Formula  Space group  System  Functional  Remark  Result
reaction AlH2(MeCp)* → AlH2* + (MeCp)* on Al-terminated D023-ZrAl3(110)  -  -  harmonic transition-state theory on r²SCAN+rVV10//rev-vdW-DF2  the same calculation in rev-vdW-DF2 missed its lab check on barriers  log10 of the forward rate constant in s⁻¹ (200 °C) 6.3; log10 of the forward rate constant in s⁻¹ (300 °C) 7.5; log10 of the forward rate constant in s⁻¹ (400 °C) 8.4; log10 of the backward rate constant in s⁻¹ (300 °C, per site at unit coverages) 10.7; log10 of the reaction probability per collision from the gas (300 °C) 0.0
a-InGaO (In:Ga = 2:1)  -  O atom (bonded to 2 In and 1 Ga; 2.45 Å from the defect) at interstitial H (charge -1; as H on metal; nearest metals In at 1.9 Å, In at 2.3 Å, Ga at 3.0 Å, Ga at 3.1 Å and In at 3.2 Å)  LAK on r²SCAN geometries  such values missed their lab check; a learned potential made the glass; usually not the lowest form at this charge  quadrupole coupling C_Q of ¹⁷O 5.30 MHz
Hf on Ga's site with added H near the interface of amorphous Al2O3 on β-Ga2O3(-201)  -  2.3 Å into the β-Ga2O3 from interface 1  r²SCAN  one site in one model; shallow levels aren't counted; its depth differs with its charge  stable charge across the gap of β-Ga2O3 2 e
amorphous phase of In-Ga-Zn-O with 1:2:1 cation stoichiometry  -  O atom (bonded to 1 In, 2 Ga and 1 Zn; 2.70 Å from the defect) at an O vacancy holding two H (charge 0; as two H on metals; the missing O was bonded to 2 In, 1 Ga and 1 Zn; nearest metals Zn at 2.1 Å, In at 2.2 Å, Ga at 2.3 Å, In at 2.4 Å and In at 3.3 Å)  r²SCAN  not checked against measurements; a learned potential made the glass; with the core hole its sign may differ  initial-state O 1s binding-energy shift (relative to its element's mean in the defect-free film) -0.07 eV; initial-state O 1s binding-energy shift (relative to the same atom without the defect) -0.16 eV
α-PbO2-type TiO2 with 2 Ga for Ti and 1 Mo for Ti in 16 formula units  -  lowest arrangement found, stress-free  GGA-PBEsol  the same calculation in r2SCAN+rVV10 missed its lab check; these methods wrongly put other TiO2 phases below rutile; the α-PbO2-type cell's phonons weren't tested  energy relative to the rutile phase -16.8 meV per formula unit
Q³ α-cristobalite SiO2(101) surface (4.9 SiOH nm⁻²)  -  band of the bend of OH bonded to Si and Zr (mixed with the Si-O stretch of OH bonded to Si; one mode per cell) at the reacting site before the step Zr-O-H* + Hf(NMe2)4 → Zr-O-Hf(NMe2)3* + HNMe2 (earlier: ZrCl4 binds at O-H and loses Cl as HCl, then H2O replaces the grafted group's Cl with OH, releasing HCl (three times)), 1.6 nm² supercell  GGA-PBEsol  such values missed their lab check in r2SCAN+rVV10  harmonic wavenumber 943 cm-1
an extra Co atom in amorphous ZrSiO4  -  charge -1, Fermi level at mid-gap, mean over cells' lowest sites  r²SCAN  not checked against measurements; a learned potential made the glass  solution energy (against bulk Co) 3.86 eV; solution energy (against a free Co atom) -0.77 eV
gas-phase dissociative ionization e⁻ + SnF(hmds) → Sn(hmds)⁺ + F + 2 e⁻  -  hmds: bis(trimethylsilyl)amido  r²SCAN-D4//ωB97X-D3(BJ)  not checked against measurements  thermochemical threshold energy at 0 K 11.02 eV
surface-hydroxylated m-HfO2(001) (7.6 OH_br/nm²)  -  reacted HfCp(NMe2)3 (turned into C11H24HfN3 (with H from the slab, on Hf and O)), coverage 0.95 × 10¹⁴ cm⁻²  r²SCAN on r²SCAN+rVV10 geometries  other products may be lower  shift of the vacuum level by the adsorbate (relative to the adsorbate-free surface) -1.05 eV
a-InGaO (In:Ga = 1:5)  -  O atom (bonded to 1 In and 2 Ga; 2.78 Å from the defect) at an O vacancy (charge 0; the missing O was bonded to 3 Ga; nearest metals Ga at 1.9 Å, Ga at 2.2 Å, Ga at 2.4 Å, Ga at 2.6 Å and Ga at 3.9 Å)  r²SCAN  not checked against measurements; a learned potential made the glass; with the core hole its sign may differ  initial-state O 1s binding-energy shift (relative to its element's mean in the defect-free film) -0.16 eV; initial-state O 1s binding-energy shift (relative to the same atom without the defect) -0.06 eV
pristine (110) face of RuAl  -  ordered monolayer of the phosphonic acid C6H7O3P (R-PO(OH)2 → RPO3* + H2, R = phenyl), grafting density 3.19 molecules/nm², 2 per simulation cell  r²SCAN+rVV10 on rev-vdW-DF2 geometries  not checked against measurements; r2SCAN+rVV10's magnetism here may be an artefact; the molecules pull a cation off the surface, and may etch it  reaction energy per molecule (from the uncoated surface and the gas, negative if favourable) -2.90 eV
CHC* dissociating to C2* + H* on Al/Cu-terminated η2-CuAl(001) (b < c < a)  -  -  rev-vdW-DF2  this method missed its lab check  activation barrier from the adsorbed reactant 0.88 eV
bare, distorted (100) surface of cubic TaN  -  surface Ta atom (bonded to 5 N, and to 2 C of the adsorbate; 0.6 Å below the adsorbate-free surface's top heavy atom) beside intact adsorbed thiophene, coverage 0.65 × 10¹⁴ cm⁻²  RPBE ΔSCF on r²SCAN+rVV10 geometries  its lab check passed, but had no case like this; the thin slab distorts; the surface is metastable, as it has a lower form; the slab is probably too thin, so it may be 0.4 eV off; its calibration, in a metal, may not carry over  core-level Ta 4f7/2 binding energy (from the Fermi level, calibrated to one measured line) 23.80 eV
hexagonal La2O3  P-3m1  Hf on La's site next to interstitial O, charge 0, spin 1/2, about Cs symmetry, nucleus: La with 7 O at 2.37 to 2.71 Å, 2.56 Å from the atom with the most spin, mean of 2 alike  r²SCAN on HSE06 geometries  this charge is never the stable one  net spin on the atom (in its Voronoi cell) -0.002 electrons
amorphous In3GaZn2O8 capped with amorphous Al2O3  -  O atom (bonded to 1 Al at 1.80 Å, 1 Ga at 1.87 Å and 1 In at 2.20 Å; 0.2 Å into the amorphous Al2O3 from the interface) in a stack  PBEsol ΔSCF on HSE06 geometries  atoms' shifts narrowly missed their lab check; one small model of the interface  core-level O 1s binding-energy shift (relative to the mean line inside the amorphous Al2O3) -0.19 eV; initial-state part of the O 1s shift (relative to the mean line inside the amorphous Al2O3) 0.62 eV; final-state (screening) part of the O 1s shift (relative to the mean line inside the amorphous Al2O3) -0.81 eV
clean Ni(111) single-crystal surface  -  ordered monolayer of the thiol C6H6S (R-SH → RS* + ½ H2, R = phenyl), grafting density 3.85 molecules/nm², 2 per simulation cell  optB88-vdW on rev-vdW-DF2 geometries  not checked against measurements; noisy by about 0.05 eV  work function of the uncoated surface 5.39 eV
reaction Ni(iPr-dad)2* → Ni(CH3CH(CH3)NCHCHNC(CH3)CH3)(iPr-dad)* + H* on Ni/Si-terminated NiSi(111) precovered with 0.6 iPr-dad per nm²  -  1.54 nm² cell, iPr-dad: 1,4-diisopropyl-1,4-diazabutadiene  harmonic transition-state theory on rev-vdW-DF2  this method missed its lab check on clean surfaces' barriers; any barrier to entering the layer is left out; may be too fast, as any rise to the separated fragments isn't counted  log10 of the reaction probability per collision from the gas (300 °C, if the layer doesn't block it) -4.1
CuBe  Pm-3m  in shear on (110) along [1-11], other stresses relaxed  RPBE  -  true shear stress (at 19.2% shear strain) 4.57 GPa; true shear stress (at 20.1% shear strain) 4.60 GPa; true shear stress (at 21% shear strain) 4.61 GPa; true shear stress (at 24.5% shear strain) 4.89 GPa; true shear stress (at 26.2% shear strain) 5.06 GPa; true shear stress (at 28% shear strain) 4.94 GPa
amorphous In-Ga oxide (In:Ga = 1:1)  -  In atom (bonded to 6 O; 2.94 Å from the defect) at an O vacancy holding two H (charge +2; as one H on metal and a hydroxyl; the missing O was bonded to 3 Ga; nearest metals Ga at 1.9 Å, Ga at 2.0 Å, Ga at 2.4 Å, In at 3.3 Å and Ga at 3.3 Å)  r²SCAN  not checked against measurements; a learned potential made the glass; without the cell's charged background, about 0.2 eV higher per unit of positive charge; with the core hole its sign may differ  initial-state In 1s binding-energy shift (relative to its element's mean in the defect-free film) -0.41 eV; initial-state In 1s binding-energy shift (relative to the same atom without the defect) 0.16 eV
cubic O3Sc2  Ia-3, #206  H(i) diffusion, path: the lowest for long-range travel, charge -1  GGA-PBEsol  not checked against measurements  migration barrier 1.42 eV
amorphous phase of In-Ga-Zn-O with 1:3:2 cation stoichiometry  -  Zn atom (bonded to 4 O; 3.29 Å from the defect) at an O vacancy (charge +2; the missing O was bonded to 3 Ga and 1 Zn; nearest metals Ga at 2.1 Å, Ga at 2.3 Å, Ga at 2.3 Å, Zn at 2.4 Å and Ga at 3.0 Å)  LAK on r²SCAN geometries  such values missed their lab check; a learned potential made the glass  quadrupole coupling C_Q of ⁶⁷Zn 47.8 MHz
a single Ta adatom on bare WC(0001), ending in W  -  -  RPBE  the same calculation in r2SCAN+rVV10 missed its lab check on barriers  hopping diffusion barrier in the easiest direction 0.377 eV
bixbyite In2O3  -  pair made of an In vacancy defect and Zr substituting for In, charge -1, spin 1/2, on the In site with 6 O at a mean 2.18 Å and the In site with 6 O at a mean 2.19 Å, about C1 symmetry, nucleus: O with 4 In at 2.16 to 2.22 Å, 2.66 Å from the atom with the most spin  HSE  this charge is never the stable one; the sign means little, as η is near 1  quadrupole coupling eQVzz/h of ¹⁷O -1.35 MHz; field-gradient asymmetry η 0.98
N2OSi2  Cmc21, #36  sinoite-type, axes ordered c < b < a, [001] uniaxial tension, transverse and shear stresses relaxed  r²SCAN  on a coarse k-mesh that may miss the band edges  band gap (at r2SCAN's highest stress) 2.53 eV
amorphous phase of In-Ga-Zn-O with 2:1:3 cation stoichiometry  -  Zn atom (bonded to 4 O; 2.90 Å from the defect) at interstitial H (charge +1; as a hydroxyl; nearest metals Zn at 2.4 Å, In at 2.7 Å, In at 2.7 Å, Zn at 2.9 Å and Zn at 3.0 Å)  r²SCAN  such values missed their lab check; a learned potential made the glass; the sign means little, as η is near 1  quadrupole coupling C_Q of ⁶⁷Zn 32.1 MHz; field-gradient asymmetry η 0.91
TiN  Fm-3m  Rh on Ti's site  r²SCAN  -  Bader charge of Rh 0.65 e; magnetic moment of Rh 1.18 μB; relaxation volume 3.0 Å³; shortest Rh-N distance 2.22 Å
Si2Cl6 adsorbed on the Si-terminated NiSi2(111) surface pre-covered by 15.6 Ni nm⁻²  -  1.15 nm² surface supercell  r²SCAN+rVV10//rev-vdW-DF2  the same calculation in rev-vdW-DF2 missed its lab check on clean surfaces  adsorption energy (negative if bound) -1.31 eV
wurtzite ZnO co-doped with Na (25% of cation sites) and Al (25% of cation sites)  -  stress-free, one Zn24Na12Al12O48 SQS, most favourable unconstrained ferroelectric reversal path identified in a cell of 48 f.u.  HSE06 on r²SCAN+rVV10 geometries  -  calculated band gap (at the transition state) 2.41 eV
clean wurtzite ZnO(10-10)  -  Si atom (in C4H12NSi; bonded to 2 H and N, and to O of the surface) of the adsorbed product of the step SiH2(NEt2)2 → SiH2(NEt2)* + NEt2*, coverage 0.75 × 10¹⁴ cm⁻²  PBEsol ΔSCF on r²SCAN+rVV10 geometries  not checked against measurements; the product may have lower forms  core-level Si 2p3/2 binding-energy shift (relative to Si bonded to 2 H and 2 N in gaseous SiH2(NEt2)2) 0.71 eV
encounter complex of RhH(PF3)3 and N2H4 en route to the oxidative-addition product RhH(NH2)2(PF3)3 in the gas phase  -  in the singlet electronic state  PW6B95-D3(BJ)//ωB97X-D3(BJ)  not checked against measurements  enthalpy at 298 K relative to the separated reactants -64.2 kJ/mol
4H-CSi  P63mc, #186  Pt substituting for Si, 4H polytype, charge -2, spin 1, on the hexagonal site of Si, about C3v symmetry, nucleus: C with 4 Si at 1.87 to 1.90 Å, 4.78 Å from the atom with the most spin, mean of 6 alike  PBEsol on HSE06 geometries  the ground state is unsure; a mean over unlike nuclei or directions  isotropic ¹³C hyperfine coupling a 10.1 MHz; axial ¹³C hyperfine coupling b (A∥ = a + 2b) 1.57 MHz; net spin on the atom (in its Voronoi cell) 0.030 electrons
initially bare CoSi2(111), ending in a Si-Co-Si trilayer, after adsorbing 3.6 S per nm²  -  1.10 nm² cell  r²SCAN+rVV10  a rebuilt layer, which a real surface needn't reach; from a provisional projection  mean S-Si ICOHP (added S bonded to 2 Si) -6.03 eV; mean S-Si bond order ICOBI (added S bonded to 2 Si) 0.87